DFT results

Crystal	Space group	Theory	Reflectivity for light of wavelength 450 nm [%]	Reflectivity for light of wavelength 550 nm [%]	Reflectivity for light of wavelength 633 nm [%]	Reflectivity for light of wavelength 650 nm [%]
YRuAl	#57	r²SCAN	56	54	54	55
Sc2Rh5InSi2	P4/mbm	r²SCAN	44	52	55	56
Sr2PdAu3Ge4	#115	r²SCAN	41	53	63	65
BaSrNb2O6	P4/mmm	r²SCAN	6	5	79	82
ScIrPtGa	#47	r²SCAN	51	47	50	51
ZrNbC2	#123	r²SCAN	40	34	31	30
Ca2Pt4Ga3Al	P-4m2	r²SCAN	56	70	69	69
Y4PTe2S	#10	r2SCAN+rVV10	23	31	35	36
Sc4MgPt5	#123	r²SCAN	34	60	69	69
NiPtZn3	#15	r²SCAN	55	59	59	60
NbPd2Au	#59	r²SCAN	54	57	57	57
PtAu2Zn	#99	r²SCAN	52	62	71	73
ordered SrAu2Ga1.5Al0.5	#115	r²SCAN	66	70	66	65
Sr3Al4Sn2	#189	r²SCAN	58	62	64	63
Au8GaAl2	C2/m	r²SCAN	65	67	67	67
CaMgIn2	#225	r²SCAN	47	74	82	82
Hf4CuSi4	#12	r²SCAN	47	49	51	51
Zr4In5Ga2	#10	r²SCAN	52	53	53	53
La6ON5	#12	r²SCAN	20	20	19	19
LaPdAuZn	#160	r²SCAN	48	53	63	64
Ti6IrZn5	Cmmm	r²SCAN	50	55	58	59
La7Co2Ag2	#44	r²SCAN	58	61	64	64
YNi4Ga8	I4/mmm	r²SCAN	50	52	52	52
Ba2Ag3In6	#189	r²SCAN	57	58	59	61